{"formula": "ZrAl intermetallic", "sg": "Cmcm", "case": "site-exchange disorder, long-range order parameter 0.75, where 1 is ordered and 0 random", "xc": "r2SCAN on PBEsol geometries", "remark": "a cell changed shape, which a film might not allow", "DOS at E_F [states/(eV atom)]": 0.65, "excess energy per atom over the defect-free crystal [eV/atom]": 0.138}
{"formula": "bare Ru(0001)", "case": "reaction C2H3O2* + NH3 → AcOH + NH2* at a full inhibitor layer of acetic acid (bound by AcOH → C2H3O2* + ½ H2; 7.6 per nm²), 1.57 nm² cell", "xc": "optB88-vdW//r2SCAN+rVV10", "remark": "r2SCAN+rVV10 missed its lab check on layers' densities and losses", "ΔE_TS (vs. separated reactants) [eV]": 1.03, "reaction energy from the separated reactants to the adsorbed products [eV]": 0.89, "ΔE_rxn (separated reactants → separated products) [eV]": 1.27, "by-product desorption energy [eV]": 0.38}
{"formula": "pristine Cu(100)", "case": "ordered monolayer of the phosphonic acid C2H7O3P (R-PO(OH)2 → RPO3H* + ½ H2, R = ethyl), 3.94 molecules per nm², 1 per cell", "xc": "BEEF-vdW on rev-vdW-DF2 geometries", "remark": "this kind of calculation missed its lab check; such changes were mostly too negative", "work function shift ΔΦ on coating [eV]": -1.12}
{"formula": "palladium", "sg": "Fm-3m", "case": "In impurity on the (111) surface, unreconstructed, with the A step (close-packed, with a square microfacet), on the vicinal (557) surface with terraces 13.4 Å wide, one In per 8.2 Å of step, with In in place of a top-layer Pd atom at the step's foot", "xc": "PBEsol", "height relative to the unrelaxed step edge [angstrom]": -1.98, "lateral offset from the unrelaxed step edge toward the lower terrace [angstrom]": 1.65, "shortest In-Pd interatomic distance [angstrom]": 2.69}
{"formula": "diamond cubic silicon", "case": "interstitial niobium, charge 0, spin 1/2, about C3v symmetry, nucleus: Si with 4 Si at 2.35 to 2.36 Å, 6.09 Å from the atom with the most spin, mean of 6 alike", "xc": "DD-PBE0 on HSE06 geometries", "remark": "sensitive to the k-mesh; the isotropic part lacks core polarization", "²⁹Si a_iso [MHz]": -6.66, "b(²⁹Si) (A∥ = a + 2b) [MHz]": -0.52}
{"formula": "reaction PtOBr2(g) → PtOBr(g) + Br(g)", "xc": "PBE0-D3(BJ)//ωB97X-D3(BJ)", "remark": "not checked against measurements; includes a large, rough spin-orbit shift; a ground state's spin is unsure", "bond dissociation energy at 0 K [eV]": 1.87}
{"formula": "decomposition of surface-bound RhH(PF3) to surface-bound Rh(PF3) and hydrogen adatom on Rh(111)", "xc": "r2SCAN+rVV10//rev-vdW-DF2", "remark": "this method puts whole depositions too far uphill; a ligand is bound by another atom than usual; the slab's lower magnetic state isn't used", "surface reaction energy ΔE, each adsorbate in its own cell [eV]": 0.33}
{"formula": "alpha-quartz GeO2", "sg": "P3121", "case": "interstitial Zn", "xc": "HSE06", "remark": "a further charge may be stable; a lower state may be missing; this method missed its lab check", "maximum stable charge state [e]": 2, "lowest stable net charge [e]": 0.00}